First-principles data

[r2SCAN meta-GGA] triclinic K3Y15Sn4Se14 in #2: heat of formation = -1.8 eV atom⁻¹
[r2SCAN meta-GGA] triclinic Ti8C3N4 in #1: mass density = 5.06 g/cc, energy above the convex hull of competing phases = 19 meV/atom, atomisation energy per atom = 6.83 eV atom⁻¹, total density of states (TDOS) at EF = 0.36 per eV per atom
[the study of a defect (r²SCAN, against HSE06's band edges)] normal spinel MgAl2O4, sodium interstitial defect: defect formation energy at mid-gap under the most favorable growth conditions = 2.21 eV, E_f(Na_i) at EF = E_VBM + Eg/2 with μ_Na at its elemental value = 2.18 eV
[r²SCAN+rVV10] tetragonal CsPa3O2N4 in #123: cell volume per atom = 19 Å³/atom
[r2SCAN meta-GGA] trigonal AgSbTeO6 in #149: heat of formation = -1.1 eV atom⁻¹
[HSE06+D3] Mg3Mo2Se7 in P312: theoretical smallest direct band-gap energy Eg,dir = 1.44 eV, theoretical fundamental gap including spin–orbit effects = 0.91 eV, mass density = 5.06 g/cc, energy above the convex hull of competing phases = 234 meV/atom
[HSE06 with spin-orbit coupling where it matters, over all directions] monoclinic Be2GaPN4 in #7: electron band mass = 0.65 m_0
[r²SCAN+rVV10] (100) monoclinic SnNb2AsO7F surface in #7: surface energy = 0.3 J m-2
[derived from a search for surface states (r²SCAN)] trigonal SrSi4O9 in #150 (remark: may differ on a face or cut of like energy; a learned potential puts a cut that couldn't be used 0.22 J/m² lower): semi-local surface gap normalised to the bulk value, Eg,surf/Eg,bulk = 85 %
[HSE06 hybrid DFT] orthorhombic Y2CrO6 in #62: theoretical energy band gap = 3.2 eV
[HSE06 hybrid DFT] tetragonal PbTiO3 in #99: theoretical energy band gap = 3.1 eV
[r²SCAN+rVV10] tetragonal CeTh3C4 in #123: heat of formation = -0.4 eV atom⁻¹